First-principles data

With r2SCAN on HSE06 geometries, we obtain for phosphorus on the nitrogen site paired with a beryllium interstitial defect in GaN (charge +1, spin 1/2, about Cs symmetry, nucleus: Ga with 4 N at 1.93 to 2.02 Å, 3.74 Å from the atom with the most spin, mean of 2 alike) (remark: this charge is never the stable one) an e²qQ/h for ⁶⁹Ga of 23.2 MHz and a N↑ − N↓ in the atom's Voronoi cell of 0.010 electrons.